Simulation summary

Calculations on Ni4SiP7 (space group P1) with r²SCAN (remark: the magnetic order is undecided) yield a maximum local moment m_max of 0.24 μB, a μ_0M of 0.05 T, an abs((N_↑ − N_↓)/(N_↑ + N_↓)) at E_F of 71 % and an energetic preference for ferromagnetism over the lowest-lying alternative ordering of 0.4 meV per magnetic atom.

Calculations on BiCl2F (space group P2_1/m) with r²SCAN, of the electrons alone, at long wavelengths yield a Δn of 0.280 and a refractive index of 2.147.

With r²SCAN, we obtain for MgGeO3 (space group R32) a magnetic moment per atom of 0.00 Bohr magnetons per atom.

With r²SCAN, from the Fermi surface, we obtain for TaNb4Te4 (space group P-1) a mean plasma energy ħω_p of 1.66 eV.

With vdW-DF-cx, we obtain for Na2BaTeCl2 (space group P-3m1) a crystal density of 3.70 g/cc.

Calculations on Sn3SeS2 (space group P21/c) with r²SCAN yield a static dielectric constant of 23.7.

Calculations on NaSnCl3 (space group R3c) with PBEsol yield a piezoelectric coefficient e_33 along the direction of its maximum of 1.34 C/m², a hydrostatic piezoelectric coefficient d_h of 63.5 pC/N, a maximum electromechanical coupling coefficient k_t² of 38.5 %, a minimum principal piezoelectric strain coefficient for a field along the polar axis of 17.3 pC/N, a highest piezoelectric coupling k² for thickness-shear vibration of 48.0 % and a largest thin-film transverse piezoelectric coefficient e31,f of 1.11 C/m².

With PBEsol, we obtain for Li2CoRhO4 (space group R-3m) a crystal density of 5.79 g/cc.

Calculations on PtSe (space group R-3) with r²SCAN yield a crystal density of 11.62 g/cc, a cohesive energy of 4.23 eV per atom and a DOS at the Fermi level of 0.574 per eV per atom.

Calculations on SrMg3Hg (space group P4/nmm) with PBEsol yield a crystal density of 4.59 g/cc and a DOS at the Fermi level of 0.45 per eV per atom.

Calculations on NaTiO(AsO4) (space group Cc) with at 0 K, PBEsol yield a maximum clamped Pockels coefficient r^S of 42.64 pm/V, a max. n³r^S of 455.7 pm/V and a max. n³r^S/ε (ε parallel to the field) of 18.99 pm/V.

Calculations on Cr2UO6 (space group P-31m) with PBEsol, harmonic yield a minimum PBEsol ω_opt at Γ (< 0 if imaginary) of 194 cm^-1, an ω_max(Γ) (PBEsol, no NAC) of 668 cm^-1, a min ω_ph(q) over cell-doubling q (PBEsol, < 0 if imaginary) of 77 cm^-1, a PBEsol minimum phonon frequency ω_min (negative if imaginary, otherwise set to 0) of 0 cm^-1, an ω_max (PBEsol phonons) of 679 cm^-1 and a mean vibrational frequency calculated with the PBEsol functional of 356 cm^-1.

With r²SCAN+rVV10, we obtain for Na2SrHgSb2 (space group Pmc2_1) a cell volume per atom of 28.9 Å3/atom.

With r²SCAN, we obtain for SrLuPd (space group P-62m) a crystal density of 7.42 g/cc, a signed distance to the hull of all other phases (positive above) of 194 meV per atom, a cohesive energy of 3.85 eV per atom and a DOS at the Fermi level of 0.96 per eV per atom.

With vdW-DF-cx, we obtain for Ge5Te4I2 (space group P-3m1) a cell volume per atom of 28.5 Å3/atom.

With PBEsol, we obtain for TlNi2RhS4 (space group Fmm2) (remark: the magnetic order is undecided) a maximum local moment m_max of 0.35 μB, a μ_0M of 0.00 T, an abs((N_↑ − N_↓)/(N_↑ + N_↓)) at E_F of 0.0 % and an energetic preference for ferromagnetism over the lowest-lying alternative ordering of -1 meV per magnetic atom.

With r²SCAN+rVV10, we obtain for rhombohedral BS an average electron effective mass of 0.45 mₑ.

With r²SCAN+D4, we obtain for LaOI (space group P4/nmm) a crystal density of 5.83 g/cc and a signed distance to the hull of all other phases (positive above) of -180 meV per atom.

With r²SCAN, we obtain for C15 Laves phase BaRh2 a spin polarization P of the electric current (P < 0 for minority spin) of 31 %, a smallest principal value of the plasma frequency tensor of 4.03 eV, a maximum plasma frequency over all directions of 4.03 eV, a resistivity scaling figure of merit ρ_0 × λ of 14.4 10⁻¹⁶ Ω m², a ρλ along the best axis of 14.4 10⁻¹⁶ Ω m² and a product of bulk resistivity and mean free path along the least favourable axis of 14.4 10⁻¹⁶ Ω m².

Calculations on La2PI (space group R-3m) with phonons alone in r²SCAN, at 300 K yield a r2SCAN electron mean free path at 300 K of 9.5 nm.

With HSE06, we obtain for Dion–Jacobson layered perovskite RbSr2Ta3O10 a heat of formation of -3.01 eV per atom.

Calculations on Na2Sr(CO3)2 (space group P1) with r²SCAN, of the electrons alone, at long wavelengths yield a refractive index of 1.571 and a Δn of 0.141.

Calculations on LiBiTe2 (space group P4mm) with r²SCAN+D4 yield a magnetic moment per atom of 0.00 Bohr magnetons per atom.

Calculations on LiHfF5 (space group I-4) with r²SCAN yield a magnetic moment per atom of 0.00 Bohr magnetons per atom.